## SrNi<sub>2</sub>Ga<sub>2</sub> [No. 129]
DFT-r2SCAN results
heat of formation: -0.39 eV/atom

## SrCu<sub>3</sub>O<sub>4</sub> [No. 123]
BEEF-vdW results
average DOS within approximately ±0.4 eV of the Fermi level: 0.299 states/eV per atom
spin polarization around the Fermi energy: 24.05 %
largest local magnetic moment (spin contribution): 0.441 μB

## Co<sub>7</sub>Ge<sub>2</sub>Si<sub>2</sub> [No. 187], neutral missing Co atom (v<sub>Co</sub>) (next to 5 Co, 3 Ge and 3 Si), 33-atom cell
DFT-r2SCAN results
average DOS within approximately ±0.4 eV of the Fermi level: 0.715 states/eV per atom
spin polarization around the Fermi energy: -37.64 %
largest local magnetic moment (spin contribution): 1.978 μB

## Y<sub>3</sub>Ru<sub>2</sub>Au [No. 123], (1 1 0) surface, 9.6 Å film
DFT-HSE06 results
work function: 3.45 eV

## Sr3CaHf4Sb8 [R-3m]
DFT-PBEsol results
volume: 28.4 Å^3/atom

## BaBi<sub>2</sub>O<sub>4</sub> [No. 166]
PBEsol+D3(BJ) results
electron effective mass: 2.07 m0

## Y3RhSi3 [P-1], neutral Y vacancy (16-fold site), 28-atom cell, from the pure elements
DFT-r2SCAN results
formation enthalpy: 3.78 eV

## Hg2CuTi-type Mn<sub>2</sub>CoGe, Cu at the Co position (Cu<sub>Co</sub>), 1 in 8
DFT-PBEsol results
remark: doubtful
average DOS within approximately ±0.4 eV of the Fermi level: 0.818 states/eV per atom
spin polarization around the Fermi energy: 51.16 %
cell spin magnetic moment: 22 μB
largest local magnetic moment (spin contribution): 2.671 μB